Nb3AlN2 [P6_3/mmc], -1% biaxial strain parallel to (0001) by SevenNet-0 (machine-learned potential) => E_strain 0.509 meV/atom, average in-plane stress (tensile positive) -0.497 GPa
TaNbN [Cm], -1.5% biaxial strain parallel to (001) by DFT-PBEsol (remark: doubtful) => E_strain 8.922 meV/atom
InGeP [P3m1], +1.5% equibiaxial strain in (0001), other strain components zero by PET-OMat-S (machine-learned potential) => E_strain 4.787 meV/atom, average in-plane stress (tensile positive) 1.919 GPa
Fe5Co2Ni [Cmm2], -1% [100] uniaxial strain by PET-OMat-S (machine-learned potential) => E_strain 0.251 meV/atom, σ_uniaxial (tensile > 0) -0.723 GPa
KTlCl4 [I4_1/a], +4.5% equibiaxial strain in (100), other strain components zero by PET-MAD-S 1.6 (machine-learned potential) => E_strain 9.773 meV/atom, average in-plane stress (tensile positive) 0.987 GPa
Fe2Pt3Ni2 [Cm], -2% biaxial strain parallel to (010) by EAM (force field) => E_strain 7.341 meV/atom, average in-plane stress (tensile positive) -4.721 GPa
AlB2-type plutonium diboride, +3% [0001] uniaxial strain by PET-OMat-S (machine-learned potential) (remark: not the ground state) => E_strain 5.934 meV/atom, σ_uniaxial (tensile > 0) 5.785 GPa
V2Au [C2/m], +0.5% biaxial strain parallel to (100) by SevenNet-0 (machine-learned potential) => E_strain 0.322 meV/atom, average in-plane stress (tensile positive) 0.679 GPa
NaIn4I5 [R-3m], +2.4% biaxial strain parallel to (0001) by r²SCAN+rVV10 => E_strain 1.737 meV/atom, average in-plane stress (tensile positive) 0.289 GPa
Sr2CaRuO6 [I4/m], -2.4% equibiaxial strain in (001), other strain components zero by MACE-MPA-0 (machine-learned potential) => E_strain 13.32 meV/atom, average in-plane stress (tensile positive) -6.618 GPa
Li7TaO6 [R3], under +2.25% shear between [0001] and [11-20] by PET-OMat-S+D3(BJ) (machine-learned potential) => E_strain 1.190 meV/atom, shear stress σs 1.872 GPa
orthorhombic molybdenum(VI) oxide, +2.4% biaxial strain parallel to (010) by rev-vdW-DF2 => E_strain 3.353 meV/atom, average in-plane stress (tensile positive) 1.972 GPa
MgCd4Zn3S8 [P3m1], -0.8% [0001] uniaxial strain by MACE-MPA-0 (machine-learned potential) => E_strain 0.390 meV/atom, σ_uniaxial (tensile > 0) -0.659 GPa
zinc dichloride, isolated sheet, biaxial strain ε∥ = +1.5% by DFT-r2SCAN => E_strain 1.708 meV/atom, average in-plane stress σ2D (+ tensile, − compressive) 0.949 N/m
α-La2WO6, -2.25% equibiaxial strain in (001), other strain components zero by MACE-MPA-0 (machine-learned potential) => E_strain 14.16 meV/atom, average in-plane stress (tensile positive) -6.815 GPa
Pt7Ni5 [Pmm2], +2% biaxial strain parallel to (010) by PET-OMat-S (machine-learned potential) => E_strain 10.83 meV/atom, average in-plane stress (tensile positive) 6.306 GPa